DFT results

Q: What does DFT (r2SCAN) give for orthorhombic TiVGe$_{2}$Si$_{2}$ (F222)?
A: The V/N is 14 Å³ per atom.

Task: estimate the DFT (PBE) result for a neutral vacancy on the Nb sublattice in cubic TiNbRu$_{2}$ (Fm$\bar{3}$m) (32 atoms/cell).
Answer: average outward relaxation of the first-neighbor shell around the defect -0.002 Å and maximum change in position of a host atom 0.106 Å

Q: What does DFT-LDA give for Ag replacing Ir in C15 YIr$_{2}$ (Fd$\bar{3}$m) (site fraction 1/16) (remark: doubtful: it includes the strain energy of another functional's geometry)?
A: The energy of substitution is 1.1 eV.

Task: estimate the DFT (PBE) result for the (11$\bar{2}$0) trigonal Cd$_{2}$ZnTe$_{3}$ surface (P3m1) (d$_{slab}$ = 6.9 Å).
Answer: E$_{vac}$ − E$_{VBM}$ 5.3 eV

Q: What does DFT (PBEsol) give for the (0001) D019 WCo$_{3}$ surface (P6$_{3}$/mmc) (d$_{slab}$ = 8.1 Å)?
A: The nearest-neighbor distance averaged over all atoms is 2.435 Å, the slab thickness between the outermost nuclei is 6.054 Å and the smallest interatomic separation is 2.428 Å.

Task: estimate the DFT (PBE) result for a (010) slab of PdNiSi$_{2}$ (thickness: approx. 11 Å, indexing: ordered cell, substitution: Ge for outermost Si).
Answer: calculated band gap 0.0 eV

Task: estimate the DFT-LDA result for the (001) monoclinic ScGaO$_{3}$ surface (C2/m) (d$_{slab}$ = 17.6 Å).
Answer: E$_{vac}$ − E$_{VBM}$ 6.9 eV

Q: What does DFT (PBE) give for HfTe2 (P-3m1)?
A: The DOS near E$_{F}$ (about ±0.4 eV) is 0.266 states/eV per atom.

Q: What does hybrid DFT (HSE06) give for a (010) slab of KO$_{3}$Cl (thickness ≈ 11 Å, S substituted for the outermost O)?
A: The E$_{vac}$ − E$_{VBM}$ is 7.1 eV.

Q: What does DFT-LDA give for Mg replacing Si (site 3 of 5) in monoclinic ordered Ge$_{0.375}$Si$_{0.625}$ (Cm) (site fraction 1/20)?
A: The cell parameter a is 14.58 Å, the lattice parameter b is 3.863 Å, the c-axis length is 6.687 Å, the ⟨d$_{NN}$⟩ (dopant site, 4-fold coordination) is 2.545 Å and the volume change per atom is 1.420 %.

Task: estimate the DFT (PBEsol) result for the (100) monoclinic Ru$_{3}$RhCo$_{2}$Al$_{6}$ surface (P2/m) (d$_{slab}$ = 18.6 Å).
Answer: surface energy per unit area 2.6 J/m²

Task: estimate the WC result for N replacing O (site 6 of 10) in monoclinic Ta$_{3}$VO$_{10}$ (Pm) (doped with 10% nitrogen).
Answer: cell spin magnetic moment 1 Bohr magnetons and maximum atom-resolved spin moment 0.884 Bohr magnetons

Q: What does vdW-DF-cx give for fcc copper?
A: The DOS near E$_{F}$ (about ±0.4 eV) is 0.290 states/eV per atom.

Q: What does DFT (r2SCAN) give for the (11$\bar{2}$0) rhombohedral GaAl$_{3}$As$_{3}$Bi surface (R3m) (d$_{slab}$ = 4.1 Å)?
A: The E$_{vac}$ − E$_{VBM}$ is 5.5 eV.

Task: estimate the DFT (PBEsol) result for Fe replacing Pt in half-Heusler ScPtSb (site fraction 1/8) (remark: doubtful).
Answer: energy of substitution 2.2 eV

Task: estimate the DFT-LDA result for a (11$\bar{2}$0)-oriented surface of rhombohedral Ca$_{2}$N (dicalcium nitride) (R$\bar{3}$m) (d$_{slab}$ = 8.9 Å) (remark: doubtful: it includes the strain energy of another functional's geometry).
Answer: surface energy per unit area 1.0 J/m²